First-principles data

When interstitial H in zinc-blende GeSi (F-43m) (ordered model, charge -1) is calculated with DFT-PBEsol (remark: from a small supercell, whose images affect the defect strongly), the H–Ge distance (4th to 6th nearest Ge atoms) is 2.94 Å and the radial spring constant between hydrogen and the 4th to 6th closest germanium atoms is 0.2 eV/Å².